First-principles data

- GaAl2B3As6 (space group Cm): PET-OMat-S (machine-learned potential) bulk modulus 87 GPa